1. orthorhombic In<sub>3</sub>Pd in Cmcm, No. 63: PET-OMat-S (machine-learned potential) lowest optical phonon at the zone centre (negative if imaginary) 29.58 cm⁻¹
2. tetragonal Ge<sub>13</sub>C in I-4m2, No. 119, biaxially strained by +2% in the (001) plane: DFT-PBEsol lowest optical phonon at the zone centre (negative if imaginary) 47.93 cm⁻¹
3. ZrMo2O8 in C2/m, +2.25% shear strain between [100] and [010]: rVV10 lowest optical phonon at the zone centre (negative if imaginary) 66.39 cm⁻¹
4. hexagonal CrHf<sub>2</sub>N in P6<sub>3</sub>/mmc, No. 194: DFT (r2SCAN) (remark: not the ground state) lowest optical phonon at the zone centre (negative if imaginary) 46.92 cm⁻¹
5. tetragonal In<sub>3</sub>AgP<sub>2</sub>Se<sub>2</sub> in P-4m2, No. 115: PET-OMAD-S (machine-learned potential) lowest optical phonon at the zone centre (negative if imaginary) 40.16 cm⁻¹, mean lattice thermal conductivity at 300 K 2.813 W/(m K), lattice thermal conductivity across the c axis at 300 K 3.304 W/(m K), lattice thermal conductivity along the c axis at 300 K 1.830 W/(m K), mean lattice thermal conductivity at 300 K with a single isotope of each element 2.826 W/(m K)
6. TaRu2 in Cmmm: DFT-PBEsol lowest optical phonon at the zone centre (negative if imaginary) 98.09 cm⁻¹
7. MgHgZnCdTe4 in Cm, -3% biaxial strain in the (010) plane, other dimensions held: DFT (r2SCAN) lowest optical phonon at the zone centre (negative if imaginary) 18.60 cm⁻¹
8. tetragonal NaAg<sub>2</sub>AsSe<sub>4</sub> in I-4, No. 82, constrained to the Ag<sub>2</sub>CuAsSe<sub>4</sub> lattice: SevenNet-0 (machine-learned potential) lowest optical phonon at the zone centre (negative if imaginary) -43.76 cm⁻¹